DFT results

Formula; Case; Functional; Remark; Result
Q³ α-cristobalite SiO₂(101) surface (4.9 SiOH nm⁻²); "band of the symmetric Si-O stretch of O bonded to two Si (mixed with the Si-C stretch of CH2 bonded to C and Si; skeletal bend at Si bonded to C and three O; one mode per cell) at the reacting site after the step O-H* + Si(nPr)(OMe)3 → O-Si(nPr)(OMe)2* + MeOH, 1.6 nm² surface cell"; PBEsol; "not checked against measurements; the product may have lower forms; less sure, as it couples to atoms that were held; rough, from few k-points"; sum of the two in-plane components of the infrared intensity per cell 68 km/mol
bare monoclinic HfO2(001); "C atom (bonded to 3 H and C; 1.9 Å above the adsorbate-free surface's top heavy atom) of intact adsorbed AlEt3, coverage 0.95 per nm²"; HSE06 ΔSCF on r2SCAN+rVV10 geometries; "its lab check passed, but had no case like this; the surface is metastable, as it has a lower form; at best metastable, as a reacted form is lower"; C 1s binding energy (referenced to the vacuum level of the adsorbate-free surface, calibrated to one measured line) 290.35 eV